Formula	Space group	Functional	Remark	Lowest optical phonon at the zone centre (negative if imaginary) [cm⁻¹]
CaIr2O6	P-31m	HSE06	doubtful: the result may have an error that comes from the set-up or the analysis	-2188